Formula	Symmetry	Functional	E<sub>f</sub> [eV atom⁻¹]
Ca<sub>2</sub>SnO<sub>4</sub> (calcium orthostannate)	Pbam	r²SCAN	-2.73